compound  symmetry  method  remark  result
La₂FeAlO₆  P4/mmm, no. 123  WC  doubtful  magnetic moment per atom 0.25 μB per atom
Ga₄Te₂SeS  P3m1, no. 156  PBE+D3(BJ)  -  lattice parameter a 3.899 Å; lattice constant c 16.14 Å; D_calc 5.041 g/cm³; mean NN distance 2.500 Å